With Boltzmann transport in two models of scattering (r²SCAN's bands fitted to HSE06's, with spin-orbit coupling), we obtain for rhombohedral ScInSe2 in R-3m, #166 (temperature: 600, bands: hse06, doping: 19) a two-signed thermopower at 600 K of -34 μV/K.

Calculations on rhombohedral Bi2SnTe4 in R-3m, #166 (temperature: 600, bands: hse06, doping: 20) with Boltzmann transport in two models of scattering (r²SCAN's bands fitted to HSE06's, with spin-orbit coupling) yield a two-signed thermopower at 600 K of 0.0 μV/K.

Calculations on orthorhombic LaRhSe3 in Pnma, #62 (temperature: 600, bands: hse06, doping: 19) with Boltzmann transport in two models of scattering (r²SCAN's bands fitted to HSE06's, with spin-orbit coupling) yield a two-signed thermopower at 600 K of 0.0 μV/K.

With Boltzmann transport in two models of scattering (r²SCAN's bands fitted to HSE06's, with spin-orbit coupling), we obtain for SrBi2Te4 in R-3m (temperature: 600, bands: hse06, doping: 19) a two-signed thermopower at 600 K of 0.0 μV/K.

With Boltzmann transport in two models of scattering (r²SCAN's bands fitted to HSE06's, with spin-orbit coupling), we obtain for tetradymite Bi2Te2S (temperature: 600, bands: hse06, doping: 19) a two-signed thermopower at 600 K of 0.0 μV/K.

With Boltzmann transport in two models of scattering (r²SCAN's bands fitted to HSE06's, with spin-orbit coupling), we obtain for rhombohedral CaBi2Te4 in R-3m, #166 (temperature: 600, bands: hse06, doping: 21) a two-signed thermopower at 600 K of -19 μV/K.